Calculated properties

Compound & Symmetry & System & Method & Remark & Result & measured \\
\hline
Ag$_4$AuSb & P2/m & - & HSE03 & - & computed band gap 0.00 eV & - \\
wurtzite CdS & P63mc & +1.5% shear strain between [0001] and [1-100] & r2SCAN meta-GGA & - & computed smallest direct gap 1.606 eV & unstrained CdS (greenockite, P63mc): band gap = 2.4 eV \\
CuIn & P6$_3$/mmc & at 10 GPa & r2SCAN+SOC & - & volume 16.9 Å³/atom & - \\
Ru$_2$SrO$_6$ & P$\bar{3}$1m & -1.6% biaxial strain in the (10-10) plane & r2SCAN meta-GGA & - & lowest optical phonon at the zone centre (negative if imaginary) 99.55 cm⁻¹ & - \\
AlZn$_2$AgS$_4$ & I$\bar{4}$2m & - & PET-MAD-S 1.6+D3(BJ) (machine-learned potential) & - & lowest optical phonon at the zone centre (negative if imaginary) 57.84 cm⁻¹ & - \\
ordered Ba$_{0.75}$Sr$_{0.25}$CuSb & C2/m & - & HISS & doubtful & computed band gap 0.51 eV & - \\
ordered Sc$_2$Si$_{0.5}$Ge$_{0.5}$S & I$\bar{4}$m2 & - & r2SCAN+SOC & - & density of states within about 0.2 eV of the Fermi level 0.169 states/eV per atom & - \\
Al$_2$GaRuSc$_3$Ge$_2$ & Amm2 & - & rSCAN & - & density of states within about 0.2 eV of the Fermi level 0.232 states/eV per atom & - \\